We ran HSE06//r2SCAN+rVV10 on the removal of one surface atom as SiF3(g) on initially bare Si0.5Ge0.5(100), with buckled dimers (p(2×2)), after adsorbing 4.9 HF per nm² (surface unit cell of 1.23 nm²) (remark: not checked against measurements; a rebuilt layer, which a real surface needn't reach; an upper bound; one random arrangement of the alloy) and found that its removal energy at the easiest site found, with any ligands taken from the surface is 3.09 eV. We ran r2SCAN-D4//PBE0-D3(BJ) on the gas-phase reaction AlMe2Cl + HF → AlMe2F + HCl (remark: not checked against measurements; the saddle lies below the separated products; the reactants first form a complex; the barrier from the reactants' complex may be much higher) and found that its Δ‡H (one step, 298 K, from separated reactants) is -53.9 kJ/mol. When a full inhibitor layer of phenol (bound by phenol → C6H5O* + ½ H2) on bare W(110) slab (in-plane cell area 1.48 nm², areal density of 2.7 molecules/nm²) is calculated with r2SCAN+rVV10 (remark: this method missed its lab check on layers' densities and losses), the average reaction energy per molecule is -3.07 eV and the re-adsorption reaction energy of the least strongly bound molecule is -1.72 eV. We ran PBEsol ΔSCF on r2SCAN+rVV10 geometries on a Cl atom (in Cl3MoO; bonded to Mo) of reacted MoOCl4 (split into Cl3MoO (on O and Ru) and Cl (on Ru)) on Ru(0001)-(2×2) with 0.25 ML of O in hcp sites (at a coverage of 0.99/nm²) (remark: not checked against measurements; other products may be lower) and found that its Cl 2p3/2 XPS chemical shift referenced to Cl bonded to Mo in the free MoOCl4 molecule after addition of the adsorbate-free surface's work function is -2.91 eV. We ran r2SCAN+rVV10 on rescaled rev-vdW-DF2 geometries on H out-diffusion at the Al/Rh-terminated RhAl(110) surface (hydrogen at 1.3 atoms per nm², moving from its lowest energy minimum at depths of 2.15 to 4.3 Å to its lowest at depths up to 2.15 Å) (remark: not checked against measurements) and found that its overall activation energy (no ZPE) is 0.22 eV. When one impact of a neutral 6.8 eV Xe atom on bare Pt(111) (incident at 30° from the normal, on a line that passes 1.18 Å from Pt at the top and 1.58 Å from Pt at the top, slab at 0 K) is calculated with r2SCAN molecular dynamics (remark: not checked against measurements; one trajectory, not a mean), the number of substrate bonds left broken is 0.00. When a Mo atom (in ClMoO; bonded to O and Cl, and to 3 Mo of the surface) of reacted MoOCl4 (split into ClMoO (on Mo) and 3 × Cl (on Mo)) on Mo(110) (clean surface) (at a coverage of 0.89/nm²) is calculated with r2SCAN ΔSCF on r2SCAN+rVV10 geometries (remark: not checked against measurements; other products may be lower; less sure for a transition metal in a compound), the Mo 3d5/2 core-level shift relative to Mo bonded to O and 4 Cl in gas-phase MoOCl4, with the work function of the adsorbate-free surface added is -7.95 eV, the initial-state part of the Mo 3d5/2 shift (relative to Mo bonded to O and 4 Cl in gaseous MoOCl4, after adding the adsorbate-free surface's work function) is -4.52 eV and the final-state (screening) part of the Mo 3d5/2 shift (relative to Mo bonded to O and 4 Cl in gaseous MoOCl4, after adding the adsorbate-free surface's work function) is -3.43 eV. We ran RPBE on rescaled rev-vdW-DF2 geometries on a single Nb-for-Ti substitution 1.0 Å under the terminating Si plane of C54 TiSi2(111) (axes chosen so that a < b < c) (remark: the same calculation in rev-vdW-DF2 missed its lab check on pure metals; the clean surface is partly reconstructed; reference state: run without spin, though it may be magnetic) and found that its segregation energy relative to the equivalent site 4.7 Å below the surface (negative if this site is favored) is 0.15 eV. When a fluorine dopant on a sulfur site (F_S) in molybdenite (molybdenum disulfide) (P6_3/mmc) (2H structure, lattice parameters fixed at measured values, net charge +1) is calculated with DFT-r2SCAN, the mean Bader charge per atom for 3 Mo atoms lying 2.2 Å from the defect center is 1.32 e, the QTAIM charge of a single S atom 2.8 Å away from the defect centre is -0.62 e, the mean Bader charge per atom for 6 S atoms lying 3.2 Å from the defect center is -0.62 e, the mean Bader charge per atom for 3 S atoms lying 3.8 Å from the defect center is -0.63 e, the mean Bader charge per atom for 2 Mo atoms lying 3.8 Å from the defect center is 1.25 e and the mean Bader charge per atom for 5 S atoms lying 4.2 Å from the defect center is -0.60 e. We ran r2SCAN-D4//ωB97X-D3(BJ) on the gas-phase dissociative ionization e⁻ + Pt(MeCp) → Pt + MeCp⁺ + 2 e⁻ (remark: not checked against measurements; a ground state's spin is unsure) and found that its minimum energy thermochemically required for the reaction at 0 K is 10.75 eV. When interstitial H near the a-Al2O3/a-SiO2 interface (3.5 Å from interface 2 in a-SiO2, bonded to 1 O for q = +1 and to 2 Al for q = -1) is calculated with DFT-HSE06 (remark: one site in one model; a metastable level; its depth differs with its charge; this method missed its lab check), the (0/-1) charge transition level above the VBM of amorphous Al2O3 is 2.28 eV, the CTL (0/-1) depth below the a-Al2O3 CBM is 3.16 eV, the (0/-1) charge transition level above the VBM of amorphous SiO2 is 2.76 eV and the CTL (0/-1) depth below the a-SiO2 CBM is 4.71 eV. When the bcc W(110) / 7 atomic planes of N-terminated rock-salt TiN(111) / hcp Ru(0001) junction (listed from the bottom up, matched at 10:9:12 surface cells, strained by up to 3.1%, each crystal's close-packed rows turned from the last one's by 0° then 29°) is calculated with r2SCAN + Landauer transport (remark: this method missed its lab check on sharp joins of pure metals; an idealized interface), the RA is 2.60 fΩ m², the mean electron reflectance for upward incidence from the lower W is 63.8 %, the mean probability of electron backscattering into the upper Ru for incidence from that side is 83.5 % and the area-normalised Landauer conductance, G/A is 0.2827 ×10¹⁵ S/m². When a neutral Si atom interacting with a neutral Sn atom in vacuum (lowest electronic state found, relative to the separated-atom limit) is calculated with scalar-relativistic ωB97M-V (remark: not checked against measurements), the interatomic potential energy U(r) at r = 2.2 Å is -2.080 eV. When an O atom (bonded to 3 In and 1 Zn; 3.90 Å from the defect) at an O vacancy holding two H (charge 0; as two H on metals; the missing O was bonded to 2 In and 1 Ga; nearest metals Ga at 1.8 Å, In at 2.1 Å, In at 2.4 Å, Ga at 3.4 Å and Zn at 3.5 Å) in amorphous multicomponent oxide with In, Ga and Zn cations in a mole ratio of 3:1:2 is calculated with LAK on r2SCAN geometries (remark: such values missed their lab check; a learned potential made the glass; the sign means little, as η is near 1), the C_Q (e²qQ/h) of ¹⁷O is 2.72 MHz. When an iron dopant on an aluminum site (Fe_Al) in In3AlAs4 (P-43m) (ordered phase of the alloy) is calculated with DD-RSH-CAM, the nearest-neighbour Fe–As distance, charge state 0 is 2.48 Å, the off-centre displacement of the Fe atom at charge 0 is 0.00 Å, the nearest-neighbour Fe–As distance, charge state -1 is 2.53 Å and the off-centre displacement of the Fe atom at charge -1 is 0.00 Å. We ran scalar-relativistic r2SCAN on a neutral Ge atom interacting with a neutral Tc atom in vacuum (different orbitals for different spins, lowest state found) and found that its ⟨S²⟩(R = 0.7 Å) is 0.75, its ⟨S²⟩(R = 0.8 Å) is 0.75, its ⟨S²⟩(R = 0.9 Å) is 0.75, its ⟨S²⟩(R = 1 Å) is 0.75, its ⟨S²⟩(R = 1.1 Å) is 0.75 and its ⟨S²⟩(R = 1.2 Å) is 0.75. We ran LDA + Kubo-Greenwood on PBEsol geometries on randomly placed interstitial O atoms in Al3Nb (I4/mmm) (D022 structure, 12.0 per 100 lattice sites, atoms at rest, averaged over directions) (remark: not checked against measurements; over 15% unsure, as the sampled cells differ; the extrapolation to zero broadening is over 20% unsure; the true value may be far higher, owing to localization; the host has few or slow carriers, so it may be off severalfold; functionals differ widely on it) and found that its residual electrical resistivity is 540 uOhm cm and its concentration-normalised residual resistivity of the defects is 45 μΩ cm per % of sites. We ran LAK on r2SCAN geometries on a Ga atom (bonded to 4 O at 1.79 to 1.99 Å) in amorphous multicomponent oxide with In, Ga and Zn cations in a mole ratio of 2:2:1 (quenched, defect-free, sample ID 7) (remark: such values missed their lab check; a learned potential made the glass) and found that its nuclear quadrupole coupling constant C_Q of ⁷¹Ga is 30.9 MHz. When (Ga, Ta) co-doped rutile TiO2 with 3 Ga and 3 Ta on Ti sites in 8 formula units (single quasirandom supercell relaxed to zero stress, Imm2, referred to the ideal rutile cell with a ≤ b) is calculated with DFT-PBEsol (remark: not checked against measurements; the cell is polar, so this may be a frozen ferroelectric's response; its symmetry isn't settled; undoped rutile TiO2 comes out much too soft; includes local shifts around the defects), the formal-charge ionic polarization is 4.7 μC cm⁻². When CF4 on a clean silicon (100) surface, p(2×2) reconstruction with asymmetric (buckled) dimers (intact molecule, surface coverage 0.85 nm^-2) is calculated with r2SCAN+rVV10, the shortest nonbonded distance from F of the adsorbed species to Si of the substrate surface is 3.51 Å and the largest-magnitude change in C-F bond length on adsorption (signed) is 0.005 Å. We ran DFT-r2SCAN on TaRuTe4 (Pmn2_1) (a is the shortest and c the longest lattice vector) (remark: without dispersion, so weakly bound layers or chains may lie too far apart) and found that its a-axis lattice constant is 3.739 Å, its b-axis lattice constant is 12.567 Å and its unit-cell parameter c is 13.899 Å. We ran rev-vdW-DF2 on CH2CH(O)CHC adsorbed on Ir(111) and found that its q_ads (Bader) is -0.80 e, its ΔΦ_ads at an area of 1.03 nm² per adsorbate is -0.52 eV and its maximum harmonic vibrational wavenumber of the adsorbate is 3016 cm-1. When gaseous Ni(allyl)2 (name: bis(allyl)nickel) is calculated with ωB97X-D3(BJ), the zero-point vibrational energy is 3.872 eV. We ran DFT-r2SCAN on an indium vacancy defect neighboring a hydrogen interstitial (Vac_In–H_i) in zinc-blende indium phosphide (F-43m) (charge -2, atom: P with 3 In at 2.52 to 2.53 Å, 2.2 Å from the defect) and found that its P Bader charge q (ground state) is -0.69 e and its change in P Bader charge relative to the perfect crystal is 0.13 e. We ran r2SCAN + Landauer transport on the (110)/(110) interface of body-centered cubic molybdenum and CsCl-type NiAl (stacking from bottom to top, 6:4 coincidence cell, strain ≤ 2.5%, close-packed rows rotated by 16° from one crystal to the next) (remark: this method missed its lab check on sharp joins of pure metals; an idealized interface) and found that its RA is 1.67 fΩ m², its mean electron reflectance for upward incidence from the lower Mo is 65.5 %, its average reflection probability of electrons arriving from the overlying NiAl is 63.4 % and its area-normalised Landauer conductance, G/A is 0.3868 ×10¹⁵ S/m². When Si2H6(ads) on clean Cu(111) (intact molecule, surface coverage 1.14 nm^-2) is calculated with r2SCAN+rVV10 (remark: partly dissociated, with a bond stretched by over 18%; at best metastable, as a reacted form is lower in r2SCAN+rVV10), the shortest Si-Cu bond length between adsorbate and surface is 2.30 Å, the shortest H-Cu bond length between adsorbate and surface is 1.68 Å, the largest-magnitude change in Si-Si bond length on adsorption (signed) is 0.466 Å and the largest-magnitude change in Si-H bond length on adsorption (signed) is 0.139 Å. We ran rev-vdW-DF2 with HSE06 band edges on a nickel interstitial (Ni_i) in alpha-germanium selenide (Δμ_i = 0 for all elements, relative to the elemental phases) (remark: a lower state may be missing; not checked against measurements) and found that its defect formation energy with E_F halfway between the VBM and CBM is 0.68 eV and its energetically most favorable charge state, Fermi level halfway between VBM and CBM is 0.00 e. When the reaction Mo(CO)6 → Mo(CO)5* + CO at a full inhibitor layer of 1,3-dimethylimidazol-2-ylidene (bound by IMe + H* → C5H9N2*; 0.7 per nm²) on amorphous SiO2 with 4.1 OH per nm² (1.45 nm² cell, gas at 10 Pa) is calculated with transition-state theory on rev-vdW-DF2//r2SCAN+rVV10 (remark: not checked against measurements; an unconfirmed saddle; one patch of a glass that a learned potential made; the slab has a lower form; with estimated vibrations), the log10 of net reaction events per site per second at 150 °C, disregarding competing reactions is -7.7, the log10 of net reaction events per site per second at 250 °C, disregarding competing reactions is -6.3 and the log10 of net reaction events per site per second at 350 °C, disregarding competing reactions is -5.2. We ran ωB97X-D3(BJ) on the transition state of the gas-phase protolysis NbF5 + (CH3)3CNH2 → Nb((CH3)3CNH)F4 + HF (singlet path) and found that its Nb-F distance (breaking bond) is 2.46 Å, its Mayer bond index of the breaking Nb···F bond is 0.25, its H-N distance (breaking bond) is 2.29 Å, its Mayer bond index of the breaking H···N bond is 0.00, its Nb···N separation in the nascent bond is 1.98 Å and its Mayer's bond order for the nascent niobium-nitrogen bond is 1.03. We ran HSE06 on r2SCAN+rVV10 geometries on Hf0.5Zr0.5O2:V,N (P21/c monoclinic) with 12.5% cation-site V and 6.25% anion-site N (zero pressure, one Hf14Zr14V4O60N4 SQS) (remark: not checked against measurements) and found that its highest occupied level relative to that of the polar Pca2_1 phase, aligned at the anions is 0.00 eV and its CBM relative to the polar Pca21 phase's CBM, anion-aligned is -0.05 eV. When the Pt(001)/P4mm-PbTiO3(001)/Pt(001) junction in short circuit (17 cation planes thick, ending in PbO, fcc Pt strained to fit the film, abrupt single-domain model, with La in place of all the outermost cations at its top interface, polarized away from the top interface) is calculated with r2SCAN+rVV10 (remark: not checked against measurements; a band edge is near the Fermi level in r2SCAN+rVV10, so carriers may spill into the film), the top-interface n-type SBH change from its stoichiometric value is 0.49 eV. We ran optB88-vdW//rev-vdW-DF2 on MoSi2-type Ti2Zn (remark: not checked against measurements) and found that its formation energy is -0.2 eV atom⁻¹.